Calculated properties

## diamond cubic Si (space group Fd-3m), yttrium interstitial (Y_i), net spin 1 μB at charge +2 and 2 μB at charge +1
HSE06 results
remark: the spin is unsure
mass-weighted atomic displacement between the relaxed +2 and +1 charge states: 0.89 amu^½ Å
largest single-atom relaxation between charge states +2 and +1: 0.06 Å

## alpha-Ge, gallium–vacancy pair (GaGe–VGe), net spin 1 μB at charge -2 and 0 μB at charge -3
HISS results
mass-weighted atomic displacement between the relaxed -2 and -3 charge states: 2.99 amu^½ Å
largest single-atom relaxation between charge states -2 and -3: 0.24 Å

## beta-Si3N4, scandium incorporated on the silicon sublattice (ScSi), net spin 1 μB at charge 0 and 0 μB at charge -1
HSE06 results
mass-weighted atomic displacement between the relaxed 0 and -1 charge states: 1.11 amu^½ Å
largest single-atom relaxation between charge states 0 and -1: 0.11 Å

## monoclinic ZrO2, missing zirconium atom (VZr), net spin 1 μB at charge -3 and 0 μB at charge -4
DD-r2SCAN results
remark: one charge is never the lowest (negative U)
mass-weighted atomic displacement between the relaxed -3 and -4 charge states: 2.88 amu^½ Å
largest single-atom relaxation between charge states -3 and -4: 0.29 Å